Computed values

crystal	case	method	remark	reaction energy from the separated reactants to the adsorbed products [eV]
clean (110) surface of tungsten	reaction LaCp3 → La(C5H5)2* + C5H5* (LaCp3 = tris(cyclopentadienyl)lanthanum), 1.13 nm² cell	optB88-vdW//r2SCAN+rVV10	not checked against measurements	-2.86